Computed values

C substituting for N ($\mathrm{C_{N}}$) (next to 3 Ge and 1 Zr) in rhombohedral Zr$_{3}$Ge$_{3}$N$_{8}$ (R$\bar{3}$m, rhombohedral) (1 out of 16) was studied in PBEsol, where its substitutional energy equals 3.48 eV.
hexagonal LiPt$_{2}$Sn intermetallic (P6$_{3}$/mmc, hexagonal) was studied in PBEsol, where its D(E) averaged from about 0.4 eV below to about 0.4 eV above E$_{F}$ equals 0.437 states/eV per atom.
Within LDA, alpha-SnO (P4/nmm) is found to have a D(E) averaged from about 0.2 eV below to about 0.2 eV above E$_{F}$ of 0.037 states/eV per atom.
Within PW91, pyrite iron disulfide(001) surface (Pa$\bar{3}$, cubic) (5.3 Å thick layer) (remark: doubtful) is found to have an E$_{vac}$ − E$_{VBM}$ of 4.92 eV.
A neutral missing Ge atom ($\mathrm{v_{Ge}}$) (site 5 of 5) in monoclinic ordered Sn$_{0.2}$Si$_{0.3}$Ge$_{0.5}$ (Cm, monoclinic) (30-atom cell, chemical potentials of the pure elements) was studied in r²SCAN (remark: doubtful: it includes the strain energy of another functional's geometry), where its ΔE$_{f}$ equals 1.68 eV.
The (100) surface of tetragonal SrAl$_{4}$ intermetallic (I4/mmm, tetragonal) (4.5 Å thick layer) was studied in MACE-MPA-0 (machine-learned potential), where its surface energy γ equals 0.85 J m-2.
Within BLYP, orthorhombic ordered NiGe$_{0.5}$Si$_{0.5}$ (Pmc2$_{1}$, orthorhombic) (remark: doubtful: it includes the strain energy of another functional's geometry) is found to have a formation energy from the elements of -0.13 eV/atom.
Within LDA, trigonal Ti$_{2}$VFe$_{3}$ intermetallic (P$\bar{3}$m1, trigonal) is found to have a highest spin moment of any atom of 0.287 Bohr magnetons.
Within PBE, a neutral missing N atom ($\mathrm{v_{N}}$) (next to 4 B) in monoclinic Al$_{2}$B$_{3}$N$_{4}$P (Cm, monoclinic) (30-atom supercell) is found to have a calculated E$_{LUMO}$ − E$_{HOMO}$ of 0.000 eV.
The (001) surface of sanmartinite (zinc tungstate) (7.5 Å thick layer) was studied in HSE06@PBE, where its calculated bandgap equals 4.55 eV.
Within PBE, monoclinic K$_{8}$Ag$_{2}$Au$_{2}$BiSb$_{3}$ (Cm, monoclinic) is found to have an average distance from Sb to its 2 nearest neighbors of 2.707 angstrom and an average distance from Bi to its 2 nearest neighbors of 2.791 angstrom.
Within PBEsol, orthorhombic Ti$_{3}$Mo$_{3}$Ga$_{4}$ intermetallic (Amm2, orthorhombic) is found to have an a of 3.379 angstrom, a cell length b of 9.518 angstrom and a length of lattice vector c of 9.502 angstrom.